Computed values

HSE06+D3 run on C₁₀H₆In₂F₄N₄ (space group C2/m, no. 12) finished: average of the 4 shortest interatomic distances from the In site = 2.047 angstrom